Q: What does r2SCAN give for an O atom (bonded to 2 In and 1 Ga; 3.57 Å from the defect) at an O vacancy holding one H (charge +1; as H on metal; the missing O was bonded to 3 In; nearest metals In at 2.0 Å, In at 2.5 Å, In at 3.2 Å, In at 3.3 Å and Ga at 3.5 Å) in amorphous mixed oxide of indium, gallium and zinc in the atomic proportions 3:2:1 (remark: not checked against measurements; a learned potential made the glass; without the cell's charged background, about 0.2 eV higher per unit of positive charge; with the core hole its sign may differ)?
A: The initial-state chemical shift of the O 1s binding energy from its mean in the defect-free film is -0.12 eV and the O 1s BE shift (initial state only, same atom, defective minus pristine) is 0.05 eV.

Q: What does r2SCAN give for an O atom (bonded to 1 Ga and 3 Zn; to 4 Zn without the defect; 3.03 Å from the defect) at an O vacancy (charge +2; the missing O was bonded to 2 Ga and 1 Zn; nearest metals Zn at 2.5 Å, Ga at 2.9 Å, Ga at 2.9 Å, Zn at 2.9 Å and Ga at 3.1 Å) in amorphous Ga-Zn oxide (Ga:Zn = 1:1) (remark: not checked against measurements; a learned potential made the glass; includes a lasting rearrangement of the glass; without the cell's charged background, about 0.2 eV higher per unit of positive charge; with the core hole its sign may differ)?
A: The initial-state chemical shift of the O 1s binding energy from its mean in the defect-free film is 0.22 eV and the O 1s BE shift (initial state only, same atom, defective minus pristine) is 0.80 eV.

Task: estimate the r2SCAN result for an O atom (bonded to 1 In and 3 Ga; to 1 In and 2 Ga without the defect; 3.26 Å from the defect) at interstitial H (charge +1; as a hydroxyl; nearest metals Ga at 2.3 Å, Ga at 2.7 Å, In at 2.7 Å, Ga at 2.8 Å and Ga at 2.9 Å) in non-crystalline In-Ga oxide of metal composition In:Ga = 1:2 (remark: not checked against measurements; a learned potential made the glass; includes a lasting rearrangement of the glass; without the cell's charged background, about 0.2 eV higher per unit of positive charge; with the core hole its sign may differ).
Answer: initial-state chemical shift of the O 1s binding energy from its mean in the defect-free film 0.08 eV and O 1s BE shift (initial state only, same atom, defective minus pristine) 0.13 eV

Task: estimate the r2SCAN result for an O atom (bonded to 1 Ga and 3 Zn; 3.22 Å from the defect) at an O vacancy (charge +2; the missing O was bonded to 2 Ga and 1 Zn; nearest metals Zn at 1.8 Å, Ga at 2.1 Å, Ga at 2.6 Å, Zn at 3.0 Å and Ga at 3.3 Å) in non-crystalline Ga-Zn oxide of metal composition Ga:Zn = 2:1 (remark: not checked against measurements; a learned potential made the glass; without the cell's charged background, about 0.2 eV higher per unit of positive charge; with the core hole its sign may differ).
Answer: initial-state chemical shift of the O 1s binding energy from its mean in the defect-free film 1.03 eV and O 1s BE shift (initial state only, same atom, defective minus pristine) 0.02 eV

Task: estimate the r2SCAN result for an O atom (bonded to 4 Zn; 2.97 Å from the defect) at an O vacancy holding one H (charge +1; as H on metal; the missing O was bonded to 1 Ga and 2 Zn; nearest metals Zn at 1.8 Å, Ga at 1.8 Å, Ga at 2.8 Å, Zn at 2.9 Å and Zn at 3.4 Å) in amorphous mixed oxide of indium, gallium and zinc in the atomic proportions 1:3:6 (remark: not checked against measurements; a learned potential made the glass; without the cell's charged background, about 0.2 eV higher per unit of positive charge; with the core hole its sign may differ).
Answer: initial-state chemical shift of the O 1s binding energy from its mean in the defect-free film 0.04 eV and O 1s BE shift (initial state only, same atom, defective minus pristine) 0.12 eV

Task: estimate the r2SCAN result for an O atom (bonded to 4 Zn; 2.60 Å from the defect) at interstitial H (charge -1; as H on metal; nearest metals Zn at 1.7 Å, In at 1.9 Å, Zn at 2.7 Å, Zn at 2.8 Å and Zn at 3.0 Å) in non-crystalline In-Zn oxide of metal composition In:Zn = 1:5 (remark: not checked against measurements; a learned potential made the glass; usually not the lowest form at this charge; includes a lasting rearrangement of the glass; without the cell's charged background, about 0.2 eV higher per unit of positive charge; with the core hole its sign may differ).
Answer: initial-state chemical shift of the O 1s binding energy from its mean in the defect-free film -0.15 eV and O 1s BE shift (initial state only, same atom, defective minus pristine) -0.03 eV

Q: What does r2SCAN give for an O atom (bonded to 1 In and 3 Zn; 3.19 Å from the defect) at interstitial H (charge +1; as a hydroxyl; nearest metals Zn at 2.2 Å, Zn at 2.4 Å, Zn at 2.4 Å, Zn at 2.5 Å and Zn at 3.2 Å) in amorphous mixed oxide of indium, gallium and zinc in the atomic proportions 2:1:3 (remark: not checked against measurements; a learned potential made the glass; includes a lasting rearrangement of the glass; without the cell's charged background, about 0.2 eV higher per unit of positive charge; with the core hole its sign may differ)?
A: The initial-state chemical shift of the O 1s binding energy from its mean in the defect-free film is 0.23 eV and the O 1s BE shift (initial state only, same atom, defective minus pristine) is 0.11 eV.

Task: estimate the r2SCAN result for an O atom (bonded to 1 Ga and 2 Zn; 2.83 Å from the defect) at an O vacancy holding one H (charge +1; as H on metal; the missing O was bonded to 3 Ga; nearest metals Ga at 1.8 Å, Ga at 1.8 Å, Ga at 3.3 Å, Ga at 3.4 Å and Ga at 3.4 Å) in amorphous In-Ga-Zn oxide (In:Ga:Zn = 1:3:2) (remark: not checked against measurements; a learned potential made the glass; without the cell's charged background, about 0.2 eV higher per unit of positive charge; with the core hole its sign may differ).
Answer: initial-state chemical shift of the O 1s binding energy from its mean in the defect-free film -0.16 eV and O 1s BE shift (initial state only, same atom, defective minus pristine) 0.10 eV